Computed values

Compound	Space group	Case	Method	Remark	Result
RbMgAgTe2	-	(100) film, about 9 Å thick	GAM	-	electron affinity 2.9 eV
AuBaIn2Si	I4mm	-	GGA-PBEsol	-	density of states within about 0.4 eV of the Fermi level 0.366 states/eV per atom
La6NiSn2	Fm-3m	(111) surface, 11.7 Å film	GGA-PBEsol	-	density of states within about 0.2 eV of the Fermi level 1.391 states/eV per atom
Au5Ga2Ge2	C2/m	(110) surface, 10.5 Å film	r²SCAN+SOC	-	calculated band gap 0.0 eV
NbVNi6	P-6m2	-	SevenNet-l3i5 (machine-learned potential)	-	shear modulus (Hill average) 52.61 GPa; Young's modulus (Hill average) 146.2 GPa; highest zone-centre vibration of the computed cell 286.9 cm⁻¹; energy of mixing from VNi3 and NbNi3 in the P63/mmc structure 12.96 meV/atom; Poisson's ratio (Hill average) 0.390; longitudinal speed of sound in a polycrystal 5.746 km/s
PPdRu	F-43m	-	r²SCAN	-	density of states within about 0.4 eV of the Fermi level 0.426 states/eV per atom
O6Sr2TaTi	Fm-3m	Sr-site Sc (ScSr), 1 in every 8 substituted	HSE	doubtful: it includes the strain energy of another functional's geometry	substitution energy 3.3 eV
IrB	P4/nmm	(100) surface, 12.8 Å film	r²SCAN	-	mean distance to the nearest neighbour 2.038 Å; distance between the film's outermost nuclei 11.34 Å; shortest distance between two atoms 1.947 Å